derived from the Bethe-Salpeter equation (on r2SCAN's bands, from G0W0's gap), with any spin-orbit correction run on lithium orthoniobate [No. 217], gap: G0W0 finished: photon energy of the first bright exciton, with its try's spin-orbit shift = 5.47 eV
derived from HSE06, and from the Bethe-Salpeter equation (on r2SCAN's bands, from G0W0's gap), with any spin-orbit correction run on sodium orthoniobate [No. 15] finished: photon energy of the first bright exciton, with its try's spin-orbit shift = 5.15 eV
derived from HSE06, and from the Bethe-Salpeter equation (on r2SCAN's bands, from G0W0's gap), with any spin-orbit correction run on Sr₉Y₂O₁₂ [No. 164], gap: G0W0 finished: photon energy of the first bright exciton, with its try's spin-orbit shift = 5.23 eV
derived from HSE06, and from the Bethe-Salpeter equation (on r2SCAN's bands, from G0W0's gap), with any spin-orbit correction run on NdYIn2O6 [P31m], gap: G0W0 finished: photon energy of the first bright exciton, with its try's spin-orbit shift = 3.92 eV
the Bethe-Salpeter equation (on r2SCAN's bands, from G0W0's gap), with any spin-orbit correction run on Na2MgZrS4 [P2/m], gap: G0W0 finished: photon energy of the first bright exciton, with its try's spin-orbit shift = 2.24 eV
derived from HSE06, and from the Bethe-Salpeter equation (on r2SCAN's bands, from G0W0's gap), with any spin-orbit correction run on neodymium indate [No. 185], gap: G0W0 finished: photon energy of the first bright exciton, with its try's spin-orbit shift = 3.94 eV
derived from HSE06, and from the Bethe-Salpeter equation (on r2SCAN's bands, from G0W0's gap), with any spin-orbit correction run on Y2Ge2O7 [P43212] finished: photon energy of the first bright exciton, with its try's spin-orbit shift = 6.18 eV
derived from HSE06, and from the Bethe-Salpeter equation (on r2SCAN's bands, from G0W0's gap), with any spin-orbit correction run on BaMgSnWO6 [R3m] finished: photon energy of the first bright exciton, with its try's spin-orbit shift = 3.47 eV
derived from HSE06, and from the Bethe-Salpeter equation (on r2SCAN's bands, from G0W0's gap), with any spin-orbit correction run on CaMg(O₂)₂ [No. 148], gap: G0W0 finished: photon energy of the first bright exciton, with its try's spin-orbit shift = 6.22 eV
derived from HSE06, and from the Bethe-Salpeter equation (on r2SCAN's bands, from G0W0's gap), with any spin-orbit correction run on BaSbO₃ [No. 225] finished: photon energy of the first bright exciton, with its try's spin-orbit shift = 2.80 eV
the Bethe-Salpeter equation (on r2SCAN's bands, from G0W0's gap), with any spin-orbit correction run on NaMgScTeSe₂ [No. 160], gap: G0W0 finished: photon energy of the first bright exciton, with its try's spin-orbit shift = 2.35 eV
the Bethe-Salpeter equation (on r2SCAN's bands, from G0W0's gap), with any spin-orbit correction run on Ca₂InO(OH)₃ [No. 160], gap: G0W0 finished: photon energy of the first bright exciton, with its try's spin-orbit shift = 2.37 eV